First-principles data

Mg4N12P6S (I-43m), (100) surface plane by r2SCAN → valence band maximum below the vacuum level 5.0 eV
As4GeSiZn2 (I-4) by DD-r2SCANH with spin-orbit coupling → smallest vertical gap relative to the band gap E_g, both from DD-r2SCANH 0.07 eV
Co2MgO4 (P4122), temperature: 300 by Boltzmann equation in r2SCAN (remark: without scattering by spins) → r2SCAN BTE lattice thermal conductivity at 300 K, averaged over x, y and z 31.08 W/(m K), lattice thermal conductivity along the least conductive direction at 300 K (BTE, r2SCAN) 30.24 W/(m K), ratio of maximum to minimum directional lattice thermal conductivity at 300 K from the Boltzmann transport equation with the r2SCAN functional 1.08
B3 MgTe, temperature: 600, bands: hse06, carriers: electrons, doping: 19 by strained cells' stresses (r2SCAN) → longitudinal (P-wave) modulus fed into AMSET 56 GPa